MgZnMo2N4 [P-3m1], P_N center (next to 3 Mg and 3 Mo), 1 in 16 by PBEsol → energy of substitution 3.25 eV